## Sc5O7 (C2/m, no. 12)
DFT (r2SCAN) results
electrons per atom (filled shells, Sc 3d): 1.3
band centre from the Fermi level (filled shells, Sc 3d): -6.00 eV
electrons per atom (filled shells, O 2p): 5.0
band centre from the Fermi level (filled shells, O 2p): -6.06 eV

## CrO (Cccm)
r2SCAN+U results
electrons per atom (filled shells, Cr 3d): 4.4
band centre from the valence band top (filled shells, Cr 3d): -1.78 eV
electrons per atom (filled shells, O 2p): 5.1
band centre from the valence band top (filled shells, O 2p): -4.64 eV

## PdZnF4 (C2/c, no. 15)
DFT (r2SCAN) results
field gradient Vzz (Zn): -2.90 ×10²¹ V/m²
field gradient's asymmetry (Zn): 0.44
quadrupole coupling size (Zn): 8.56 MHz
highest NQR line (Zn): 2.48 MHz

## YPS4 (yttrium thiophosphate) (I4_1/acd, no. 142)
DFT (r2SCAN) results
gap slope with pressure: 30.4 meV/GPa
calculated gap slope with log volume: -1.34 eV
calculated least direct gap slope with log volume: -1.47 eV
hydrostatic bulk modulus: 44.2 GPa